- gaseous Sn(nBu)Cl2, name: butyldichlorotin: PBE0-D3(BJ)//ωB97X-D3(BJ) (remark: not checked against measurements) vertical ionization energy 8.31 eV, adiabatic ionization potential 7.25 eV, E(neutral) − E(anion) with both at the neutral equilibrium geometry 2.25 eV, adiabatic electron affinity (AEA) 2.97 eV, vertical detachment energy of the anion 3.33 eV
- gaseous CrOF2, name: difluorooxochromium: r²SCAN-D4//ωB97X-D3(BJ) (remark: not checked against measurements) vertical ionization energy 11.20 eV, adiabatic ionization potential 10.74 eV, E(neutral) − E(anion) with both at the neutral equilibrium geometry 1.54 eV, adiabatic electron affinity (AEA) 2.03 eV
- gaseous IrCp(C2Me2), name: (2-butyne)(cyclopentadienyl)iridium: B2GP-PLYP-D3(BJ)//ωB97X-D3(BJ) (remark: not checked against measurements) vertical ionization energy 7.68 eV, adiabatic ionization potential 7.16 eV, adiabatic electron affinity (AEA) -0.06 eV, vertical detachment energy of the anion 0.16 eV
- gaseous SnMe4, name: tetramethyltin: r²SCAN-D4//ωB97X-D3(BJ) (remark: not checked against measurements) vertical ionization energy 9.16 eV, adiabatic ionization potential 8.38 eV
- gaseous Al(CF3)3, name: tris(trifluoromethyl)aluminium: B2GP-PLYP-D3(BJ)//ωB97X-D3(BJ) vertical ionization energy 12.01 eV
- gaseous OsOCl4, name: tetrachlorooxoosmium: r²SCAN-D4//ωB97X-D3(BJ) (remark: not checked against measurements) vertical ionization energy 9.76 eV, adiabatic ionization potential 9.70 eV, E(neutral) − E(anion) with both at the neutral equilibrium geometry 3.02 eV, adiabatic electron affinity (AEA) 3.63 eV, vertical detachment energy of the anion 3.87 eV
- gaseous HNO3, name: nitric acid: B2GP-PLYP-D3(BJ)//ωB97X-D3(BJ) vertical ionization energy 12.71 eV
- gaseous CoCl2(SMe2), name: dichloro(dimethyl sulfide)cobalt: ωB97M-V//ωB97X-D3(BJ) (remark: not checked against measurements) vertical ionization energy 9.34 eV, E(neutral) − E(anion) with both at the neutral equilibrium geometry 1.64 eV, adiabatic electron affinity (AEA) 1.76 eV, vertical detachment energy of the anion 1.89 eV
- gaseous GaCl(NEtMe), name: chloro(ethylmethylamido)gallium: CCSD(T)//ωB97X-D3(BJ) (remark: not checked against measurements) vertical ionization energy 8.22 eV, E(neutral) − E(anion) with both at the neutral equilibrium geometry 1.65 eV, adiabatic electron affinity (AEA) 2.37 eV, vertical detachment energy of the anion 2.97 eV
- gaseous VBr4, name: vanadium tetrabromide: CCSD(T)//ωB97X-D3(BJ) (remark: not checked against measurements; a large triples correction) vertical ionization energy 8.37 eV, adiabatic ionization potential 8.39 eV, E(neutral) − E(anion) with both at the neutral equilibrium geometry 3.44 eV, adiabatic electron affinity (AEA) 3.86 eV, vertical detachment energy of the anion 4.12 eV
- gaseous Si(CF3)F2, name: difluoro(trifluoromethyl)silicon: PBE0-D3(BJ)//ωB97X-D3(BJ) (remark: not checked against measurements) vertical ionization energy 10.18 eV, adiabatic ionization potential 8.93 eV, E(neutral) − E(anion) with both at the neutral equilibrium geometry 1.76 eV, vertical detachment energy of the anion 3.26 eV
- gaseous AlCl(OMe), name: chloro(methoxo)aluminium: B2GP-PLYP-D3(BJ)//ωB97X-D3(BJ) (remark: not checked against measurements) vertical ionization energy 8.59 eV, adiabatic ionization potential 7.28 eV, E(neutral) − E(anion) with both at the neutral equilibrium geometry 1.37 eV, adiabatic electron affinity (AEA) 1.85 eV, vertical detachment energy of the anion 2.34 eV